Computed values

- amorphous indium gallium zinc oxide with an atomic ratio of In:Ga:Zn = 1:4:1, H atom (of a hydroxyl; nearest O at 0.995 and 1.69 Å; its O has Ga at 1.87 Å (which has 4 O), Ga at 2.15 Å (5 O), In at 2.34 Å (6 O)) at interstitial H (charge +1; as a hydroxyl; nearest metals Ga at 2.2 Å, Zn at 2.4 Å, Ga at 2.7 Å, In at 2.8 Å and In at 2.9 Å): r2SCAN (remark: such values missed their lab check, which had only other elements; a learned potential made the glass) ²H quadrupole coupling constant C_Q 0.206 MHz, quadrupole asymmetry parameter η 0.06
- amorphous In-Ga oxide (In:Ga = 2:1), H atom (of a hydroxyl; nearest O at 0.990 and 2.58 Å; its O has Ga at 2.09 Å (which has 6 O), In at 2.14 Å (4 O), In at 2.26 Å (6 O); H at 1.44 Å) at two interstitial H from a split H2 (charge 0; as one H on metal and a hydroxyl; the metals nearest to either H are In at 1.8 Å, Ga at 2.6 Å, In at 2.7 Å, In at 2.7 Å and In at 2.8 Å): LAK on r²SCAN geometries (remark: such values missed their lab check, which had only other elements; a learned potential made the glass) ²H quadrupole coupling constant C_Q 0.223 MHz, quadrupole asymmetry parameter η 0.02
- amorphous indium gallium zinc oxide with an atomic ratio of In:Ga:Zn = 10:1:1, H atom (of a hydroxyl; nearest O at 0.986 and 1.72 Å; its O has In at 2.17 Å (which has 6 O), In at 2.27 Å (5 O), Zn at 2.34 Å (5 O)) at interstitial H (charge -1; as a hydroxyl; nearest metals Ga at 2.4 Å, In at 2.6 Å, In at 2.7 Å, In at 2.7 Å and In at 3.2 Å): HSE06 on r²SCAN geometries (remark: such values missed their lab check, which had only other elements; a learned potential made the glass; metals trap two of the electrons, and in HSE06 such forms are almost never as stable as charge +1; includes a lasting rearrangement of the glass) ²H quadrupole coupling constant C_Q 0.223 MHz, quadrupole asymmetry parameter η 0.02